Relaxed structures from a DFT study of interstitial H near the interface of HfO2/SiO2 on Si(001)

They can include metastable forms and reference structures, such as a clean host or a free molecule. Learned potentials proposed many of the starting structures, and made any amorphous part.

A periodic cell (H9Hf66O260Si244, charge -1), relaxed in HSE06:
579
Lattice="10.8885 10.8885 0 -10.8885 10.8885 0 1.0762 -0.3654 37.9438" pbc="T T T"
O -2.561 8.113 0.239
O -8.029 13.615 0.17
O 2.851 13.612 0.169
O -2.568 18.997 0.214
Si 2.026 7.058 0.346
Si -1.414 9.261 0.282
Si -6.852 14.739 0.288
Si 4.024 14.74 0.3
Si -1.43 20.155 0.255
Si 1.601 1.726 0.424
Si -6.776 9.386 0.427
Si 4.119 9.403 0.43
Si 1.594 12.608 0.414
Si 2.004 17.942 0.376
Si -3.675 6.968 0.515
Si -3.69 17.858 0.484
Si -1.711 3.57 0.617
Si -3.382 12.679 0.587
Si 7.503 12.681 0.57
Si -1.709 14.457 0.618
Si 0.26 8.136 1.541
Si 0.242 19.041 1.54
Si -8.053 10.941 1.62
Si 2.833 10.945 1.625
Si 3.029 5.465 1.706
Si 5.64 8.193 1.744
Si -2.4 10.902 1.723
Si 8.482 10.904 1.71
Si -5.213 13.67 1.665
Si 5.673 13.669 1.66
Si 3.022 16.351 1.723
Si -2.569 5.379 1.812
Si -5.25 8.191 1.751
Si -2.579 16.274 1.792
Si 0.103 2.761 1.853
Si 0.103 13.645 1.852
Si -1.089 6.79 2.994
Si -9.359 9.534 2.991
Si 1.535 9.528 2.993
Si -3.851 9.569 3.048
Si 7.037 9.571 3.042
Si -6.614 12.266 2.977
Si 4.275 12.269 2.979
Si -1.101 17.684 2.986
Si 1.562 4.162 3.057
Si -6.546 6.8 3.125
Si 4.343 6.801 3.118
Si 1.559 15.044 3.066
Si -1.104 1.291 3.185
Si -3.962 4.104 3.158
Si -1.1 12.18 3.193
Si -3.96 14.998 3.155
Si -2.537 2.705 4.43
Si 0.22 5.486 4.436
Si -7.976 8.192 4.377
Si -2.476 8.161 4.362
Si 2.917 8.19 4.38
Si -5.256 10.915 4.379
Si 5.634 10.916 4.378
Si -7.959 13.63 4.366
Si -2.537 13.598 4.43
Si 2.931 13.629 4.374
Si 0.212 16.378 4.431
Si -2.48 19.054 4.362
Si -5.243 5.467 4.531
Si -10.628 10.837 4.484
Si 0.262 10.831 4.488
Si -5.244 16.358 4.527
Si -1.153 4.089 5.763
Si 4.252 4.082 5.79
Si -3.826 6.834 5.793
Si 1.573 6.844 5.771
Si 7.059 6.837 5.792
Si -6.602 9.543 5.75
Si -1.148 9.495 5.786
Si 4.29 9.543 5.752
Si -9.281 12.262 5.774
Si -3.905 12.252 5.77
Si 1.61 12.258 5.778
Si 6.986 12.251 5.772
Si -1.155 14.981 5.763
Si 4.255 14.971 5.796
Si 1.569 17.735 5.767
Si -1.147 20.387 5.782
Si 0.216 2.728 7.12
Si 2.913 5.471 7.124
Si -5.225 8.191 7.122
Si 5.665 8.192 7.126
Si -7.936 10.908 7.145
Si -2.524 10.884 7.099
Si 2.956 10.906 7.149
Si 8.37 10.888 7.101
Si -5.253 13.617 7.124
Si 0.215 13.617 7.117
Si 5.642 13.618 7.13
Si 2.914 16.366 7.121
Si -2.492 5.447 7.152
Si 0.21 8.155 7.154
Si -2.495 16.339 7.151
Si 0.211 19.05 7.151
Si -1.168 1.365 8.464
Si -3.884 4.083 8.486
Si 1.563 4.114 8.476
Si -6.59 6.813 8.477
Si -1.142 6.805 8.524
Si 4.298 6.809 8.475
Si -9.315 9.534 8.484
Si -3.861 9.546 8.486
Si 1.575 9.527 8.482
Si 7.036 9.548 8.483
Si -1.172 12.25 8.456
Si -6.574 12.267 8.508
Si 4.32 12.267 8.51
Si -3.892 14.971 8.477
Si 1.564 15.007 8.469
Si -1.141 17.699 8.517
Si 2.954 2.783 9.821
Si -5.235 5.45 9.848
Si 5.649 5.446 9.844
Si -7.932 8.187 9.843
Si 2.956 8.18 9.842
Si 0.169 10.866 9.805
Si 11.061 10.872 9.816
Si -2.546 13.595 9.829
Si 8.354 13.601 9.845
Si 2.958 13.68 9.813
Si 0.214 5.44 9.872
Si -2.523 8.176 9.861
Si 8.373 8.179 9.859
Si -5.195 10.911 9.852
Si 5.705 10.912 9.85
Si 0.214 16.335 9.862
Si 1.565 12.271 11.036
Si 1.564 1.383 11.061
Si -1.199 4.091 11.19
Si -3.897 6.819 11.209
Si 1.589 6.819 11.201
Si 6.994 6.816 11.194
Si -6.53 9.537 11.188
Si -1.184 9.538 11.241
Si 4.37 9.529 11.172
Si 9.71 9.541 11.248
Si -1.208 14.978 11.157
Si 1.588 17.714 11.195
Si 4.317 4.103 11.251
Si -3.864 12.246 11.266
Si 7.032 12.249 11.271
Si 4.319 14.997 11.252
Si 0.178 2.658 12.424
Si -7.919 10.978 12.39
Si 2.986 10.985 12.352
Si 0.164 13.544 12.381
Si -2.545 16.353 12.543
Si -2.544 5.473 12.569
Si 2.969 5.512 12.588
Si -5.203 8.183 12.624
Si 0.219 8.174 12.553
Si 5.693 8.174 12.613
Si -5.211 13.618 12.638
Si 5.681 13.623 12.638
Si 2.968 16.412 12.581
Si 0.224 19.063 12.558
Si -2.561 10.847 12.673
Si 8.335 10.851 12.68
Si 1.515 14.933 13.646
Si 1.533 4.05 13.7
Si -9.219 9.605 13.727
Si 1.687 9.613 13.675
Si -1.152 6.832 13.93
Si -6.611 12.211 13.916
Si -1.103 12.217 13.88
Si 4.279 12.205 13.898
Si 9.788 12.211 13.911
Si -1.159 17.705 13.902
Si -6.637 6.924 14.036
Si 4.272 6.902 14.025
Si -3.865 15.01 13.991
Si 7.015 15.013 14.009
Si -3.878 9.483 14.142
Si 7.009 9.478 14.13
Si 2.608 13.42 15.006
Si 0.046 16.064 15.027
Si 0.562 0.184 15.147
Si 2.621 2.526 15.063
Si 0.045 5.186 15.059
Si 3.286 8.764 15.145
Si 0.571 11.077 15.084
Si -2.164 2.966 15.172
Si -7.605 8.785 15.203
Si -5.787 10.41 15.212
Si 5.094 10.399 15.197
Si -2.161 13.852 15.158
Si 5.873 5.747 15.306
Si -5.032 5.769 15.299
Si 8.247 7.845 15.446
Si -2.643 7.857 15.479
O 1.563 1.395 15.574
O -1.054 4.089 15.64
O 1.561 12.288 15.556
O -1.044 14.967 15.624
O -3.823 6.77 15.735
O 7.067 6.766 15.746
H 0.842 16.686 16.106
H 0.816 5.803 16.158
O 3.021 14.308 16.302
O 3.03 3.325 16.411
O 0.29 10.203 16.442
O -2.728 13.087 16.481
O 8.181 13.082 16.5
O 0.328 21.146 16.549
O 2.473 8.607 16.586
H -5.51 10.835 16.613
H 5.361 10.819 16.601
O 5.181 5.331 16.713
O 5.139 16.303 16.712
O 2.511 19.567 16.674
O -1.962 18.993 16.922
O -2.013 8.098 16.985
Si 1.271 9.333 17.417
Si 1.303 20.27 17.528
Si 2.58 14.318 17.858
O 6.479 14.431 17.873
Si 2.57 3.398 17.963
O -0.885 5.937 18.028
Si -3.005 13.577 18.002
Si 7.868 13.607 18.001
O -4.438 14.33 17.96
O 1.072 14.918 18.032
O -0.836 16.823 17.956
O 1.06 4.023 18.075
O 0.349 8.237 18.148
Si -5.555 15.487 18.139
Si 5.326 15.533 18.111
Si -1.099 7.529 18.218
Si -1.083 18.408 18.171
O 0.355 19.146 18.192
O 2.641 12.797 18.356
O -1.661 14.391 18.43
O -1.664 3.489 18.475
O 1.946 10.275 18.528
O 2.622 1.923 18.588
O 3.825 4.209 18.621
O 3.827 15.088 18.576
Si -0.387 15.404 18.614
Si -0.397 4.515 18.664
O -8.914 10.28 18.687
O -3.27 12.327 18.961
O 7.47 12.395 18.959
O 5.978 5.529 19.292
O -4.943 5.555 19.293
Si 2.058 11.668 19.326
Si -8.848 11.66 19.546
O -1.85 18.636 19.6
O -1.771 7.848 19.685
O 0.573 12.191 19.766
O 0.523 1.236 19.905
O -4.139 10.059 19.991
O 6.647 10.099 19.984
O -0.176 4.737 20.23
O -0.183 15.606 20.188
Si -3.26 11.408 20.28
Si 7.486 11.463 20.271
O -1.668 11.11 20.542
O 9.071 11.176 20.519
O 2.987 11.49 20.615
Si -4.5 5.189 20.814
Si -4.499 16.046 20.822
O -7.982 11.501 20.888
Si -0.371 11.919 21.031
Si -0.526 1.037 21.093
O -3.058 4.541 21.088
O -3.066 15.36 21.075
Si -1.653 18.853 21.204
Si -1.671 8.037 21.3
Hf -4.886 8.808 21.309
Hf 6.011 8.757 21.278
O 5.283 15.041 21.429
O -5.643 15.054 21.431
O 6.405 6.628 21.515
O -4.509 6.666 21.5
O 4.138 8.205 21.507
O -3.771 12.094 21.635
O 6.967 12.162 21.624
O -0.486 19.817 21.569
O 3.209 5.784 21.67
O 3.277 16.669 21.668
O -0.593 9.025 21.846
Hf -1.179 15.345 21.814
O -0.846 2.433 21.922
Hf -1.172 4.475 21.858
O -6.733 8.248 21.885
O -0.774 13.271 21.9
O 7.902 8.509 22.02
O 2.805 14.075 22.036
O -1.535 17.431 22.034
O -1.562 6.595 22.075
O 1.602 7.807 22.128
O -3.055 8.563 22.075
O 2.846 3.172 22.208
Si 3.864 4.411 22.203
O 0.517 11.232 22.22
Si 3.875 15.254 22.156
O 1.568 18.588 22.162
Si 3.078 7.276 22.282
O 11.002 11.161 22.368
Si 3.031 18.088 22.382
Hf 2.926 11.976 22.514
O -5.491 10.288 22.565
O 5.63 10.052 22.718
Hf -7.744 11.94 22.815
O 0.384 15.681 23.139
Hf 0.699 20.121 23.132
O 0.402 4.834 23.16
Hf 0.807 9.284 23.185
Hf -3.312 6.654 23.347
O -8.298 9.964 23.291
O 2.751 10.048 23.297
Hf -3.292 17.559 23.33
Hf 6.556 11.735 23.516
Hf -4.312 11.751 23.523
O 4.644 12.499 23.471
O -5.986 12.846 23.595
O 1.58 1.82 23.734
O 3.826 4.666 23.849
O -4.432 5.024 23.825
O 1.613 12.793 23.772
O 3.862 15.413 23.823
O -4.419 15.916 23.761
O -2.026 4.9 23.93
O -2.032 15.768 23.927
Hf -0.464 1.53 23.992
O 3.446 7.35 23.951
O -5.011 7.619 24.043
Hf -0.41 12.503 23.96
O -2.463 12.903 23.983
O 8.429 12.853 24.028
O 3.365 18.08 24.045
O 5.951 7.643 24.122
Hf -6.437 9.201 24.129
Hf 1.856 3.837 24.187
Hf 1.851 14.774 24.2
Hf 4.469 9.333 24.331
Hf -0.437 6.069 24.72
O 0.634 7.88 24.708
O -0.152 10.68 24.705
Hf -0.449 16.919 24.715
O 0.592 18.722 24.659
O -2.123 7.461 24.774
O 10.618 10.586 24.759
O -2.082 18.338 24.762
O -4.645 10.145 24.867
Hf 5.079 5.941 24.957
Hf -3.38 14.522 24.982
Hf 7.476 14.541 25.018
Hf 5.026 16.802 25.011
O 6.215 10.279 25.135
O -7.167 11.232 25.067
O 6.398 12.838 25.23
O 0.119 3.08 25.266
O 0.098 13.973 25.28
O 3.749 11.074 25.415
O 1.397 16.396 25.434
O 1.398 5.506 25.455
O -4.29 12.544 25.527
Hf 4.426 13.029 25.656
Hf -6.328 13.069 25.776
O 2.727 3.002 25.892
O 2.67 13.965 25.92
O -5.287 14.879 25.865
O -7.194 8.782 26.014
O 5.547 14.994 26.025
Hf 2.148 18.218 26.035
Hf 2.186 7.319 26.068
O 3.76 8.678 26.162
O 6.81 6.11 26.252
O -4.167 6.332 26.297
O 3.778 5.997 26.488
O -2.174 9.768 26.481
O 3.744 16.953 26.532
O -1.079 5.993 26.594
O -1.046 16.815 26.594
O 8.557 9.756 26.657
Hf -3.956 10.637 26.703
Hf 8.374 7.511 26.764
Hf -2.539 7.604 26.78
Hf 10.463 10.405 26.804
Hf -0.23 10.456 26.8
O 1.444 0.764 26.867
O -2.938 3.741 26.929
Hf -7.882 10.466 26.909
O -2.88 14.536 26.889
O 1.255 20.009 26.887
O 1.375 9.115 26.992
O 1.572 11.652 27.02
O -0.9 12.337 27.033
O 9.919 12.339 27.036
Hf 0.905 2.68 27.148
Hf 6.644 10.403 27.075
Hf 3.167 10.364 27.238
Hf 0.976 13.575 27.191
O -6.185 11.715 27.362
O 4.74 12.149 27.422
O 6.697 8.434 27.535
O -4.297 8.859 27.579
Hf -4.346 15.678 27.834
Hf -4.391 4.995 27.865
O -0.888 7.902 28.042
O -0.889 18.76 28.023
O 1.967 6.863 28.108
O 1.917 17.791 28.077
O -0.523 3.884 28.212
O -3.597 11.965 28.186
O 7.224 11.975 28.241
O -0.508 14.769 28.232
O 2.22 3.704 28.328
O -5.969 14.401 28.311
Hf 3.34 5.36 28.428
O 4.921 9.85 28.449
Hf -1.987 13.334 28.386
Hf 8.837 13.359 28.372
O 2.226 14.7 28.362
O -2.849 6.197 28.533
Hf 3.399 16.386 28.542
O -2.847 16.952 28.541
O 4.886 14.797 28.594
Hf -0.928 5.836 28.749
O 5.21 6.177 28.844
O -5.676 6.514 28.828
Hf -0.914 16.704 28.758
O -8.11 9.695 28.869
O -0.318 10.333 28.862
O 10.587 10.302 28.888
Hf 0.829 19.385 28.979
Hf 0.784 8.516 29.066
O 2.499 9.839 29.213
Hf -5.286 12.68 29.195
Hf 5.593 12.961 29.19
Hf 5.727 8.068 29.257
O 0.897 1.832 29.386
Hf -5.091 8.392 29.403
O 0.87 12.784 29.41
O -3.606 14.289 29.39
O 7.293 14.38 29.4
O -5.491 10.495 29.7
O 3.728 12.472 29.848
O -7.169 12.362 29.91
O 0.17 6.878 30.148
O 0.175 17.819 30.137
Hf 2.342 2.913 30.227
Hf 2.314 13.874 30.227
O 2.937 5.035 30.347
O 7.329 8.296 30.298
H 5.628 11.187 30.341
O -1.666 12.727 30.295
O 9.239 12.764 30.269
O -3.503 8.209 30.425
O 2.867 16.023 30.418
Hf -7.322 10.348 30.538
Hf 3.806 10.485 30.531
Hf -0.012 11.357 30.61
Hf 10.852 11.363 30.585
O -1.35 4.638 30.782
O -1.373 15.52 30.776
O -6.471 8.492 30.917
O 4.59 8.611 30.867
O 0.923 20.254 30.889
O 0.593 9.332 30.971
O -5.06 13.378 31.241
O 5.817 13.588 31.273
Hf -2.989 14.103 31.383
Hf 7.899 14.167 31.405
O 1.936 0.855 31.626
O 1.957 11.733 31.581
O 1.065 3.679 31.662
O 1.027 14.598 31.695
Si 7.678 8.447 31.859
Si -0.302 4.473 31.986
Si -3.186 8.411 31.989
Si -0.347 15.391 32.001
O 3.493 3.365 32.094
O -3.765 4.985 32.137
O 3.436 14.282 32.127
O -3.817 15.801 32.075
O -1.742 18.79 32.122
Hf 0.244 18.762 32.126
O 2.426 7.222 32.174
Hf 0.203 7.813 32.19
O -1.77 7.771 32.299
O -3.362 9.97 32.332
O 7.423 9.972 32.309
O 9.842 10.997 32.288
O 2.376 18.112 32.282
Hf 2.531 5.189 32.422
O -0.98 11.112 32.367
Si -6.064 13.474 32.524
Si 4.801 13.549 32.53
Hf 2.458 16.089 32.474
O 3.25 9.861 32.632
O 7.77 12.617 32.623
O 0.301 16.717 32.646
O 0.372 5.773 32.653
O 6.515 7.588 32.704
O -7.694 9.841 32.717
O -3.122 12.615 32.676
O -4.412 7.634 32.814
O 4.265 12.028 32.827
O 4.742 5.961 32.907
Hf 4.076 7.965 32.89
Si 8.365 11.154 32.914
O -6.639 12.001 32.916
Hf -6.839 7.953 32.964
Si -2.467 11.178 32.963
Si -8.151 11.364 33.01
Si 2.755 11.372 32.961
O 4.738 16.85 32.975
O -1.1 3.568 33.104
Si 6.392 5.949 33.067
Si -4.507 5.974 33.134
O -1.133 14.478 33.118
O -5.465 14.193 33.862
O 5.404 14.223 33.885
O 0.269 19.606 33.93
O 0.295 8.709 33.96
O 1.917 0.784 34.331
O 1.955 11.663 34.3
O 2.477 5.239 34.39
O 2.419 16.115 34.442
O 8.218 10.971 34.541
O -3.699 16.744 34.492
O -3.711 5.878 34.558
O -2.644 10.964 34.582
Si -0.902 3.43 34.756
O 3.442 7.658 34.762
Si -0.912 14.317 34.764
O 3.416 18.529 34.837
O 0.621 2.884 35.122
O 0.611 13.745 35.106
O -1.266 4.9 35.309
O -1.603 7.449 35.306
O -2.099 13.392 35.31
O 8.795 13.388 35.284
O -1.268 15.788 35.324
O -1.634 18.344 35.255
O 3.478 2.536 35.362
Si 2.49 6.489 35.404
Si -0.113 8.131 35.394
Si 1.953 12.819 35.447
O 3.476 13.416 35.362
Si -5.787 13.683 35.386
Si 5.094 13.692 35.4
Si 2.44 17.37 35.448
Si -0.146 19.032 35.362
Si 1.953 1.948 35.463
Si -2.402 6.058 35.506
O 6.189 12.478 35.546
Si -2.414 16.946 35.474
Si -3.091 12.134 35.59
Si 7.797 12.137 35.567
O -4.701 12.464 35.552
O 0.985 6.999 35.743
O 0.938 17.902 35.754
O -0.068 9.211 36.638
O -5.46 14.687 36.634
O 5.417 14.693 36.648
O -0.11 20.116 36.608
O 1.872 1.247 36.924
O 2.932 5.926 36.87
O 1.872 12.118 36.909
O 2.861 16.798 36.916
O -3.017 5.987 37.009
O -3.048 16.897 36.972
O -2.761 11.671 37.095
O 8.137 11.673 37.07
H -0.154 3.643 37.237
H -5.054 9.59 37.16
H 5.846 9.616 37.17
H -0.147 14.513 37.234
O -6.788 7.892 37.912
O 4.106 7.916 37.899
